Computed values

formula	case	method	remark	binding energy offset of the hafnium 4f7/2 photoemission peak from the substrate's own peak [eV]
(001) facet of monoclinic-phase HfO2, fluorinated to 7.6 bridging F per nm²	surface Hf atom (bonded to 4 O and 2 F, and to N of the adsorbate; 1.1 Å below the adsorbate-free surface's top heavy atom) beside intact adsorbed N2, areal coverage of 0.95 per square nanometer	PBEsol ΔSCF on r2SCAN+rVV10 geometries	its lab check passed, but had no case like this; one of several forms of this termination; the surface is metastable, as it has a lower form; less sure for a transition metal in a compound	0.22